{"formula": "AgAlGeSe3S", "sg": "P1", "xc": "PBEsol", "Hill shear modulus [GPa]": 19.87, "Young's modulus (Voigt–Reuss–Hill average) [GPa]": 50.61, "highest Gamma-point phonon wavenumber of the calculated cell [cm^-1]": 405.6, "enthalpy of mixing ΔH_mix from the I-4 end members AgAlGeSe4 and AgAlGeS4 [meV/atom]": 2.444, "Voigt-Reuss-Hill Poisson ratio ν_VRH": 0.274, "polycrystalline longitudinal elastic wave velocity v_l [km/s]": 3.649}
{"formula": "ReNCl4", "sg": "I4", "xc": "r²SCAN+rVV10", "lowest ω_opt(Γ) (< 0 if imaginary) [cm^-1]": 96.69}
{"formula": "Ba5Au2O8", "sg": "I4/mmm", "xc": "r²SCAN+rVV10", "E_form [eV per atom]": -2.19}
{"formula": "Rb2Zn2OSeS", "sg": "Cm", "xc": "PBEsol", "static relative permittivity": 10.0}
{"formula": "AgInGeTeS3", "sg": "P1", "xc": "r2SCAN", "calculated energy gap [eV]": 1.65}
{"formula": "BaBiAsB2O7", "sg": "R3", "xc": "LDA", "remark": "doubtful", "harmonic average of the effective mass of holes over crystal directions [m_0]": 1.912}
{"formula": "YC2", "sg": "P6/mmm", "case": "constrained to the YB2 lattice", "xc": "MACE-MPA-0 (machine-learned potential)", "lowest ω_opt(Γ) (< 0 if imaginary) [cm^-1]": -314.2}
{"formula": "LiHfPtGa", "sg": "F-43m", "xc": "r2SCAN", "harmonic average of the effective mass of holes over crystal directions [m_0]": 0.565}
{"formula": "KGaSnS4", "sg": "I-4", "case": "-1.5% equibiaxial strain in (001)", "xc": "HSE06", "calculated minimum direct energy gap [eV]": 3.632, "experimental value": "unstrained KGaSnS4 (cubic, Pa-3): band gap 2.1 eV"}
{"formula": "Rb2NbF4", "sg": "Fmmm", "xc": "WC", "remark": "doubtful: it includes the strain energy of another functional's geometry", "E_form [eV per atom]": -2.50}
{"formula": "MgScCuSn", "sg": "F-43m", "case": "on the lattice of MgScPdSn", "xc": "AM05", "calculated energy gap [eV]": 0.00}
{"formula": "Sr4Br3Cl5", "sg": "Pm", "case": "under +1.8% shear between [100] and [010]", "xc": "HSE06", "calculated minimum direct energy gap [eV]": 6.174}
{"formula": "LiFeF6", "sg": "R-3", "case": "under +3.6% shear between [0001] and [11-20]", "xc": "GW (G₀W₀@r²SCAN)", "calculated energy gap [eV]": 5.46}
{"formula": "Ga6Se5S", "sg": "Cm", "xc": "r²SCAN+rVV10", "remark": "doubtful: it includes the strain energy of another functional's geometry", "E_form [eV per atom]": -0.69}
{"formula": "La3Tl2Zn", "sg": "P-3m1", "xc": "r2SCAN", "volume [Å3/atom]": 30.1}
{"formula": "V2Ni", "sg": "Fmmm", "case": "+2% biaxial strain in the (010) plane", "xc": "optB86b-vdW", "calculated energy gap [eV]": 0.00}
{"formula": "Zr3Pt2NiGa3", "sg": "P-62m", "xc": "r2SCAN", "volume [Å3/atom]": 16.9}
{"formula": "RbCsI2O6", "sg": "Pm", "xc": "HSE06", "calculated minimum direct energy gap [eV]": 4.317}
{"formula": "WHf3Te8", "sg": "P-6m2", "xc": "rVV10", "lowest ω_opt(Γ) (< 0 if imaginary) [cm^-1]": 10.94}
{"formula": "Ca2ScTaO6", "sg": "Fm-3m", "xc": "r2SCAN", "highest Gamma-point phonon wavenumber of the calculated cell [cm^-1]": 919.4}
{"formula": "anti-ReO3 Cu3N", "xc": "SevenNet-l3i5 (machine-learned potential)", "lowest ω_opt(Γ) (< 0 if imaginary) [cm^-1]": 83.91}
{"formula": "CdNi2AuN", "sg": "P4/mmm", "xc": "PBEsol", "remark": "without LO-TO splitting", "maximum zone-center phonon frequency (no LO-TO splitting) [cm^-1]": 521}
{"formula": "Au2HgSiS3Se", "sg": "Cm", "xc": "PBEsol", "remark": "doubtful: it relaxed to a cell whose proportions differ from the given one's by over 8%", "harmonic average of the effective mass of holes over crystal directions [m_0]": 0.350, "Hill shear modulus [GPa]": 9.31, "Young's modulus (Voigt–Reuss–Hill average) [GPa]": 25.55, "Voigt-Reuss-Hill Poisson ratio ν_VRH": 0.372, "polycrystalline longitudinal elastic wave velocity v_l [km/s]": 2.470}
{"formula": "Cs2CoS2F", "sg": "P-3m1", "xc": "PBEsol+DMFT", "max. long-lived d moment (PM state) [μB]": 0.035, "maximum instantaneous local moment of a d shell [μB]": 1.320}
{"formula": "YInSc2Te2", "sg": "P4mm", "case": "+1.6% equibiaxial strain in (001)", "xc": "HISS+SOC", "volume [Å3/atom]": 27.0}
{"formula": "Cs2Na2SIBr", "sg": "I4mm", "xc": "PBEsol", "electron effective mass m* [m_0]": 0.32}
{"formula": "CsRbHOCl", "sg": "P1", "case": "-0.75% equibiaxial strain in (001)", "xc": "LDA", "calculated energy gap [eV]": 2.91}
{"formula": "Si3Ge7", "sg": "R3m", "case": "under biaxial strain of +2% in the (0001) plane, other dimensions fixed", "xc": "GAM", "remark": "doubtful: the gap is so narrow that the bands may be crossed or inverted", "calculated energy gap [eV]": 0.09}
{"formula": "Mg2HfTiN4", "sg": "P2/m", "xc": "LDA", "calculated energy gap [eV]": 0.48}
{"formula": "KNaTeBr6", "sg": "P312", "case": "uniaxial strain ε = +0.5% along [11-20]", "xc": "r2SCAN", "lattice constant c [Å]": 7.007, "density [g/cm³]": 3.370, "mean nearest-neighbor separation [Å]": 2.816, "shortest Br–X distance (X in the first shell) [Å]": 2.728, "longest Br–neighbour distance in the first coordination sphere [Å]": 3.310, "mean transverse normal strain [%]": -0.207}
{"formula": "PbSnS3", "sg": "C2/m", "xc": "r2SCAN", "lowest ω_opt(Γ) (< 0 if imaginary) [cm^-1]": -39.54}
{"formula": "Tl2Ga2AlAs5", "sg": "I-4m2", "xc": "PBEsol", "bulk modulus B_0 [GPa]": 59}